Simulation summary

When monoclinic C6H16N6O10Zn (C2/c, #15) is calculated with r2SCAN+SOC, the valence spin splitting is 0.00 meV, the valence spin splitting coefficient α is 0.00 eV Å, the conduction spin splitting is 0.00 meV and the conduction spin splitting coefficient α is 0.00 eV Å.
We ran r2SCAN+rVV10 on In4SeS3 (Pmn21) and found that its mean Bader basin volume (In) is 27.3 Å³, its mean Bader basin volume (Se) is 33.5 Å³ and its mean Bader basin volume (S) is 32.2 Å³.
When orthorhombic EuK4Si3O9 (Ama2, #40) is calculated with r²SCAN, the magnetisation is 0.31 T.
When trigonal In7Mg12Ba2 (P-3, #147) is calculated with r²SCAN, the field gradient Vzz (Ba) is -4.06 ×10²¹ V/m², the field gradient's asymmetry (Ba) is 0.00, the quadrupole coupling size (Ba) is 23.2 MHz and the highest NQR line (Ba) is 11.6 MHz.